Simulation summary

Calculations on Ir$_2$PbO$_6$ (P$\bar{3}$1m) with r2SCAN yield an electric field gradient (EFG) V$_{zz}$ at iridium nuclei of 5.06 ×10²¹ V/m², a quadrupole asymmetry parameter for iridium of 0.00, an Ir quadrupolar coupling constant C$_Q$ (absolute value) of 99.8 MHz and a highest Ir NQR frequency of 49.9 MHz.
Calculations on Sn$_8$AuCa$_4$ (Pmm2) with r2SCAN yield an electric field gradient (EFG) V$_{zz}$ at gold nuclei of -3.34 ×10²¹ V/m², a quadrupole asymmetry parameter for gold of 0.26, an Au quadrupolar coupling constant C$_Q$ (absolute value) of 44.2 MHz and a highest Au NQR frequency of 22.3 MHz.
With r2SCAN+rVV10, we obtain for HgTl$_8$S$_4$ (R$\bar{3}$m) an electric field gradient (EFG) V$_{zz}$ at mercury nuclei of 3.14 ×10²¹ V/m², a quadrupole asymmetry parameter for mercury of 0.00, a Hg quadrupolar coupling constant C$_Q$ (absolute value) of 29.4 MHz and a highest Hg NQR frequency of 14.7 MHz.
Calculations on AuCr$_2$V$_3$ (P4/mmm) with r2SCAN yield an electric field gradient (EFG) V$_{zz}$ at gold nuclei of -16.2 ×10²¹ V/m² and a quadrupole asymmetry parameter for gold of 0.00.